Simulation summary

| Crystal | Symmetry | System | Functional | Remark | Result |
|---|---|---|---|---|---|
| Si3Ge:Al (P-4m2, [Al] = 1.9×10²⁰ cm⁻³, 0.521% of Si sites) | - | ordered (non-random) alloy, ordered array of neutral dopants, site adjacent to 2 Si and 2 Ge atoms, undoped-host r2SCAN cell, site point group C2v | r²SCAN | not checked against measurements; another form is close in energy, and other methods may prefer it | relative c-axis expansion expected on cell optimization 0.040 %; stress-free strain perpendicular to c 0.026 %; linear lattice strain per unit dopant concentration 1.62 Å3; calculated bandgap shift caused solely by the dopants' lattice strain 0.001 eV |
| Si (elemental silicon) | - | interstitial Pd, neutral charge state | HSE06 | - | palladium–silicon distance for the 4 closest silicon neighbors 2.45 angstrom; 5th to 10th shortest Pd–Si interatomic distance 2.74 angstrom |
| gas-phase formation of MoO2FI and SiH2FI from MoO2F2 and SiH2I2 via ligand exchange | - | - | r²SCAN-D4//ωB97X-D3(BJ) | not checked against measurements | Δ‡H at 298 K (singlet PES, referenced to separated reactants) 39.5 kJ mol⁻¹ |
| amorphous TiSi2O6 network | - | one N2 molecule, static, min.-energy site, 1 cell, d(center–nearest atom) = 3.13 Å in pristine glass, min. contact d(N···O) = 3.10 Å | r²SCAN+rVV10 | a learned potential made the glass | total Bader charge of the molecule -0.01 e; internuclear distance of the molecule's bond 1.112 angstrom; maximum host-atom displacement 0.03 angstrom; glass strain energy 0.00 eV |
| the reaction Ru(C6H6)(chd)* → Ru(chd)* + C6H6* on Ru(10-15) precovered with 5.9 CO per nm² | - | 1.69 nm² cell, chd: 1,3-cyclohexadiene | harmonic transition-state theory on optB88-vdW//rev-vdW-DF2 | the same calculation in rev-vdW-DF2 missed its lab check on clean surfaces' barriers; an adsorbate's ring lies on the surface, and has nearly left its metal; the barrier may be too high, as the path starts above the reactants' lowest state; may be too fast, as any rise to the separated fragments isn't counted | lg(k_fwd/s⁻¹) at 200 °C 7.3; lg(k_fwd/s⁻¹) at 300 °C 8.3; lg(k_fwd/s⁻¹) at 400 °C 9.0 |
| free-standing brookite TiO2 nanosheet with (010) faces and 6 cation layers | - | indices for (a, b, c) = (9.2, 5.4, 5.1) Å, 2 HF(ads) per 47 Å² on each side | r²SCAN+rVV10 | not checked against measurements | surface stress component parallel to the 5.12 Å lattice vector (positive = tensile) -0.87 N/m; surface stress τ transverse to the 5.12 Å unit-cell edge (τ > 0 tensile) -0.78 N/m; shear surface stress along the 5.12 Å cell edge (absolute value) 0.01 N/m |
| WSi2 (tungsten silicide) | No. 139 | Ge replacing W | r²SCAN | not checked against measurements; may not be converged with the cell's size | heat of solution of germanium (references: bulk Ge and bulk W) 6.03 eV |
| hydroxylated α-Al2O3(1-102), with 4.1 terminal OH and 4.1 bridging OH per nm², after adsorbing 4.9 HF per nm² | - | 1.22 nm² supercell | r²SCAN+rVV10 | the starting surface has a lower form | highest occupied state of the slab's upper half relative to the vacuum level -7.01 eV; E_CBM − E_vac for the slab's top half -1.09 eV |
| freestanding Hf0.5Zr0.5O2 membrane with (100) faces and 6 cation layers, derived from the polar oIII polymorph (Pca2_1) | - | polar axis c, Hf and Zr in alternate planes, 1×2 cell, bare, doped with 1 N for O and 1 F for O per 51 Å² cell, dopants in the second cation layer at the face with the lower vacuum level before doping | one-shot HSE06 on r²SCAN+rVV10 orbitals and geometries | not checked against measurements; the doped film is only metastable | energy of solution of N from HF and NH3, releasing H2O 1.776 eV per N |
| a-In–Ga–Zn–O with cation ratio In:Ga:Zn = 1:1:4 | - | O atom (bonded to 3 Zn; to 1 In and 3 Zn without the defect; 3.40 Å from the defect) at an O vacancy with one H 3.6 Å away (charge -1; as H on metal; the missing O was bonded to 2 In and 2 Zn; the metals nearest to the vacant site are In at 1.8 Å, In at 2.1 Å, Zn at 2.3 Å, Zn at 2.4 Å and In at 3.5 Å) | HSE06 on r²SCAN geometries | such values missed their lab check; a learned potential made the glass; it may ionize in a larger cell; metals trap two of the electrons, and in HSE06 such forms are almost never as stable as charge +1 | NQCC C_Q for ¹⁷O 3.06 MHz |
| ScAl | No. 221 | Y replacing Sc, chemical potentials bounded by the elemental phases or spontaneous vacancy formation, competing compounds not considered | PBEsol on r²SCAN geometries | not checked against measurements | dissolution energy of Y from bulk Y (Sc-rich) 0.23 eV; dissolution energy of Y from bulk Y (Al-rich) -0.70 eV |
| bare (111)-oriented silver surface | - | ordered monolayer of the amine C18H39N (R-NH2 → RNH2*, R = octadecyl), packing density 5.56 molecules/nm², 2 per supercell | BEEF-vdW on rev-vdW-DF2 geometries | not checked against measurements | bare-substrate work function 4.65 eV |